With PBE0-D3(BJ)/SMD//B3LYP-D4 with no outer waters, we obtain for C$_3$H$_6$NO$_2$⁻ binding to [In(H$_2$O)$_6$]³⁺ in water to give [In(C$_3$H$_6$NO$_2$)(H$_2$O)$_4$]²⁺ with release of 2 H$_2$O (ligand, in any protonation state: L-alaninate) (remark: the same calculation in ωB97M-V/SMD missed its lab check; the method's mean absolute error on like measurements is 8.8 log units) a log K for binding at 25 °C of 20.2.